| Formula | Space group | System | Method | Result |
|---|---|---|---|---|
| SnSi6C7 | R3m | ε_biax = -2% in the (0001) plane | GGA-PBEsol | strain-induced change in total energy 15.46 meV per atom; mean biaxial stress (tension positive) -11.49 GPa |
| MgZnO2 | C2/m | +3% strain along the [010] axis, no transverse cell relaxation | GGA-PBEsol | strain-induced change in total energy 7.739 meV per atom; uniaxial stress (+ tensile, − compressive) 8.403 GPa |